{"compound": "the reaction SiBr2Cl* → SiBrCl* + Br* on Sc/Si-terminated ScSi(010) (axes c < a < b)", "method": "rev-vdW-DF2", "remark": "this method missed its lab check; the saddle has no imaginary mode on a rigid slab; the barrier may be too low, as DFT didn't follow the whole path", "reaction barrier measured from the adsorbed reactant [eV]": 0.01}
{"compound": "the reaction Rh(EtCp)(cod)* → Rh(EtCp)* + cod* on Rh(111) precovered with 5.7 CO per nm²", "system": "1.57 nm² cell, cod: 1,5-cyclooctadiene", "method": "r²SCAN+rVV10//rev-vdW-DF2", "remark": "the same calculation in rev-vdW-DF2 missed its lab check on clean surfaces' barriers; the barrier may be too high, as the path starts above the reactants' lowest state; DFT didn't follow the whole path; the slab's lower magnetic state isn't used", "reaction barrier measured from the adsorbed reactant [eV]": 2.04}
{"compound": "reaction Ni(CH3NC(CH3)NCH2)(Me-amd)* → Ni(Me-amd)* + CH3NC(CH3)NCH2* on Ni/Si-terminated NiSi(010) (axes b < a < c)", "system": "Me-amd: N,N'-dimethylacetamidinate", "method": "RPBE//rev-vdW-DF2", "remark": "the surface itself rearranges; the path may rise further; may include a sideways shift of the top layer, which this method favours; only an estimate, as no saddle converged", "reaction barrier measured from the adsorbed reactant [eV]": 0.04}
{"compound": "reaction Ir(Me-amd)(CO)2* → Ir(CO)2* + Me-amd* on Ir(111) precovered with 5.6 CO per nm²", "system": "1.61 nm² cell, Me-amd: N,N'-dimethylacetamidinate", "method": "r²SCAN+rVV10//rev-vdW-DF2", "remark": "the same calculation in rev-vdW-DF2 missed its lab check on clean surfaces' barriers; a lower path may have been missed; DFT didn't follow the whole path", "reaction barrier measured from the adsorbed reactant [eV]": 0.72, "E_a,app (from the gas-phase reactant) [eV]": -2.38}
{"compound": "reaction Hf(MeCp)(NH)* → Hf(MeCp)* + NH* on Hf/N-terminated HfN(100)", "method": "RPBE//rev-vdW-DF2", "reaction barrier measured from the adsorbed reactant [eV]": 2.13}
{"compound": "reaction CoCp(CO)2* → CoCp(CO)* + CO* on Si-terminated CoSi2(111) precovered with 5.4 CH3 per nm²", "system": "in-plane cell area 1.49 nm²", "method": "RPBE//rev-vdW-DF2", "remark": "the surface itself rearranges; the reactant is unbound in this method, so this means little", "reaction barrier measured from the adsorbed reactant [eV]": 0.15}
{"compound": "CNH2* dissociation into NH2* and C* on the Si/Ti-terminated Ti5Si3(0001) surface", "method": "r²SCAN+rVV10//rev-vdW-DF2", "remark": "the same calculation in rev-vdW-DF2 missed its lab check; run without spin, with rev-vdW-DF2's change with spin added; the program warned about an electronic state; a lower path, on which other bonds change too, may exist", "reaction barrier measured from the adsorbed reactant [eV]": 1.27}
{"compound": "reaction Ru(chd)(CO)3* → Ru(chd)(CO)2* + CO* on Ru(10-15) precovered with 5.9 CO per nm²", "system": "1.69 nm² cell, chd: 1,3-cyclohexadiene", "method": "rev-vdW-DF2", "remark": "this method missed its lab check on clean surfaces' barriers", "reaction barrier measured from the adsorbed reactant [eV]": 0.12}
{"compound": "the reaction Al(CH3CH(CH2)CH3)(Me-amd)* → Al(CH3CH(CH2)CH3)* + Me-amd* on Al-terminated Ni2Al3(10-11)", "system": "Me-amd: N,N'-dimethylacetamidinate", "method": "r²SCAN+rVV10//rev-vdW-DF2", "remark": "the same calculation in rev-vdW-DF2 missed its lab check; DFT didn't follow the whole path", "reaction barrier measured from the adsorbed reactant [eV]": 0.93}
{"compound": "dissociation of adsorbed Si3H8 into adsorbed SiH3SiHSiH3 and adsorbed H on Ni-terminated δ-Ni2Si(100), axes ordered b < a < c, at a PF3 precoverage of 2.9 nm⁻²", "system": "in-plane cell area 1.05 nm²", "method": "optB88-vdW//rev-vdW-DF2", "remark": "the same calculation in rev-vdW-DF2 missed its lab check on clean surfaces' barriers; the layer rearranges into a higher form than its reference, and a lower one may exist; an adsorbate has partly split; it may split as it lands", "reaction barrier measured from the adsorbed reactant [eV]": 0.13}
{"compound": "the reaction SiHCl3* → SiHCl2* + Cl* on Ru/Si-terminated CsCl-type RuSi(110) precovered with 6.2 CO per nm²", "system": "0.97 nm² cell", "method": "r²SCAN+rVV10//rev-vdW-DF2", "remark": "the same calculation in rev-vdW-DF2 missed its lab check on clean surfaces' barriers; DFT didn't follow the whole path", "reaction barrier measured from the adsorbed reactant [eV]": 1.27, "E_a,app (from the gas-phase reactant) [eV]": 0.62}
{"compound": "reaction N2H4* → 2 NH2* on Mo(110) precovered with 2.3 (EtCp) per nm²", "system": "in-plane cell area 1.75 nm²", "method": "RPBE//rev-vdW-DF2", "reaction barrier measured from the adsorbed reactant [eV]": 0.76, "reverse barrier referenced to the products adsorbed separately [eV]": 2.83}
{"compound": "Pt(acac)2(ad) → Pt(CH3C(O)CHC(CH2)O)(acac)(ad) + H(ad) on the (111) face of platinum", "system": "acac: acetylacetonate", "method": "r²SCAN+rVV10//rev-vdW-DF2", "remark": "the same calculation in rev-vdW-DF2 missed its lab check", "reaction barrier measured from the adsorbed reactant [eV]": 0.59, "E_a,app (from the gas-phase reactant) [eV]": -2.61}
{"compound": "CH3OH* → CH3O* + H* on θ-CuAl2(101) (Al/Cu-terminated)", "method": "optB88-vdW//rev-vdW-DF2", "remark": "the same calculation in rev-vdW-DF2 missed its lab check", "reaction barrier measured from the adsorbed reactant [eV]": 0.40, "E_a,app (from the gas-phase reactant) [eV]": -0.34}
{"compound": "SiI2N(CH3)2(a) → SiIN(CH3)2(a) + I(a) on the Si-terminated (110) face of Mo5Si3", "method": "RPBE//rev-vdW-DF2", "reaction barrier measured from the adsorbed reactant [eV]": 0.09}
{"compound": "surface reaction SiH3Cl_ad → SiH3_ad + Cl_ad on Si-terminated Mo3Si(110) in the presence of 17.0 coadsorbed O per nm²", "system": "in-plane cell area 1.35 nm²", "method": "optB88-vdW//rev-vdW-DF2", "remark": "the same calculation in rev-vdW-DF2 missed its lab check on clean surfaces' barriers; the surface itself rearranges; the layer rearranges into a lower form than its reference; it may split as it lands; the layer has a lower arrangement that the search missed; the barrier may be too high, as the path starts above the reactants' lowest state; counts from the reactant's rearranged layer; the top may be too high, as its layer is in a higher form than the reactant's; the search may have missed a lower arrangement of the layer; may include a further rebuilding of the surface", "reaction barrier measured from the adsorbed reactant [eV]": 2.89}
{"compound": "the reaction Zr(MeCp)* → Zr* + (MeCp)* on Al-terminated D023-ZrAl3(110)", "method": "r²SCAN+rVV10//rev-vdW-DF2", "remark": "the same calculation in rev-vdW-DF2 missed its lab check", "reaction barrier measured from the adsorbed reactant [eV]": 2.40}
{"compound": "the reaction Ti(N(CH3)2)2Cl* → Ti(N(CH3)2)2* + Cl* on Si/Ti-terminated C54-TiSi2(131) (axes a < b < c)", "method": "rev-vdW-DF2", "remark": "this method missed its lab check; the barrier may be too low, as DFT didn't follow the whole path", "reaction barrier measured from the adsorbed reactant [eV]": 0.93}
{"compound": "the reaction SiCl3F* → SiCl2F* + Cl* on Si-terminated HfSi(210) (axes b < c < a)", "method": "RPBE//rev-vdW-DF2", "remark": "the saddle is mainly another motion than the bond's breaking; the reactant is unbound in this method, so this means little", "reaction barrier measured from the adsorbed reactant [eV]": 0.38}
{"compound": "decomposition of TaF* to Ta* and F* on the (110) surface of Al3Ta, Al-terminated and precovered with 8.6 F per nm²", "system": "in-plane cell area 1.4 nm²", "method": "RPBE//rev-vdW-DF2", "remark": "the surface itself rearranges; the layer rearranges into a higher form than its reference, and a lower one may exist; the barrier may be too high, as the path starts above the reactants' lowest state; the saddle has no imaginary mode on a rigid slab", "reaction barrier measured from the adsorbed reactant [eV]": 2.62}
{"compound": "reaction Rh(CH2CHCH2)(CO)2* → Rh(CH2CHCH)(CO)2* + H* on Si-terminated MnP-type RhSi(011) (axes b < a < c) precovered with 12.6 H per nm²", "system": "in-plane cell area 1.58 nm²", "method": "rev-vdW-DF2", "remark": "this method missed its lab check on clean surfaces' barriers; the layer rearranges into a higher form than its reference, and a lower one may exist", "reaction barrier measured from the adsorbed reactant [eV]": 1.98, "E_a,app (from the gas-phase reactant) [eV]": 0.29, "E_TS(covered) − E_TS(clean), both relative to the gas phase [eV]": 1.73}
{"compound": "the reaction Ni(Me-amd)* → Ni(CH3NC(CH3)NCH2)* + H* on Al-terminated NiAl(100)", "system": "Me-amd: N,N'-dimethylacetamidinate", "method": "RPBE//rev-vdW-DF2", "remark": "the barrier may be too low, as DFT didn't follow the whole path", "reaction barrier measured from the adsorbed reactant [eV]": 0.66}
{"compound": "the reaction Cu(vtms)* → Cu* + vtms* on Cu(111)", "system": "vtms: vinyltrimethylsilane, SiC5H12", "method": "optB88-vdW//rev-vdW-DF2", "remark": "the same calculation in rev-vdW-DF2 missed its lab check; DFT didn't follow the whole path", "reaction barrier measured from the adsorbed reactant [eV]": 0.79}
{"compound": "WOF4(ads) → WF4(ads) + O(ads) on Si-terminated tetragonal WSi2(112), CH3-precovered at 4.8 nm⁻²", "system": "in-plane cell area 1.24 nm²", "method": "r²SCAN+rVV10//rev-vdW-DF2", "remark": "the same calculation in rev-vdW-DF2 missed its lab check on clean surfaces' barriers; the surface itself rearranges; the layer rearranges into a higher form than its reference, and a lower one may exist; a lower path may have been missed; DFT didn't follow the whole path", "reaction barrier measured from the adsorbed reactant [eV]": 1.13, "E_a,app (from the gas-phase reactant) [eV]": 0.73}
{"compound": "the reaction Al(CH3)2Cl* → Al(CH3)2* + Cl* on Al-terminated Al3Ti(110) precovered with 17.1 Al per nm²", "system": "1.4 nm² cell", "method": "RPBE//rev-vdW-DF2", "reaction barrier measured from the adsorbed reactant [eV]": 0.30, "E_a,app (from the gas-phase reactant) [eV]": 0.10}
{"compound": "reaction Al(N(CH3)2)2(EtCp)* → Al(N(CH3)2)2* + (EtCp)* on Al/Ru-terminated RuAl(110)", "method": "optB88-vdW//rev-vdW-DF2", "remark": "the same calculation in rev-vdW-DF2 missed its lab check; an adsorbate's ring lies on the surface, and has nearly left its metal", "reaction barrier measured from the adsorbed reactant [eV]": 0.80}